Calculated properties

We ran LDA on rubidium thallium bromide (Rb₄TlBr₅) (No. 79) and found that its hole effective mass (harmonic mean over directions) is 0.963 mₑ and its highest zone-center phonon frequency of the computed cell is 111.1 cm⁻¹.
We ran PBEsol on cadmium bismuth phosphide (CdBiP) (No. 24) and found that its average volume per atom is 26.4 Å³ per atom.